[GGA-PBEsol] Sn2AgLi2, film, in (001) orientation,, roughly 10 angstroms thick, using the ordered phase's crystallographic axes, outermost lithium atoms replaced by cadmium (remark: doubtful): z_max − z_min of the atomic positions = 8.392 Å, distance from a substituted site to the nearest host atom in the film = 2.834 Å
[GGA-PBE] LuY [R-3m], (10-10) surface, 6.0 Å film: density of electronic states g(E) within roughly 0.2 eV on either side of the Fermi level = 2.363 states/eV per atom